Computed values

NiZr$_3$O (Cmcm), biaxial ε$_∥$ = +1.5%, (010) plane
functional: PBEsol+DMFT
largest paramagnetic-state d-shell local moment at long times: 0.033 Bohr magnetons
largest instantaneous d-electron local moment: 1.058 Bohr magnetons
quasiparticle mass renormalisation: 1.057

RhCsTe$_2$ (R-3m)
functional: PBEsol+DMFT
largest paramagnetic-state d-shell local moment at long times: 0.034 Bohr magnetons
largest instantaneous d-electron local moment: 1.138 Bohr magnetons